Crystal & Case & Functional & Remark & Activation barrier (from the adsorbed state) [eV] & Transition-state energy (relative to the separated reactants) [eV] & Reaction energy (from the separated reactants to the adsorbed products) [eV] & Reaction energy (from the separated reactants to the separated products) [eV] & Desorption energy of the gaseous product [eV] \\
\hline
surface product of Mo(NMe2)4 + O-H* → O-Mo(NMe2)3* + NHMe2 on a-HfO$_{2}$ with 6.7 OH sites per square nanometer & reaction Mo(NMe2)3* + H2 → MoH(NMe2)2* + HNMe2, 1.19 nm² periodic slab model & optB88-vdW//r²SCAN+rVV10 & not checked against measurements; one patch of a glass that a learned potential made; the precursor's own reaction is doubtful & 0.80 & 0.68 & -0.10 & 0.67 & 0.77 \\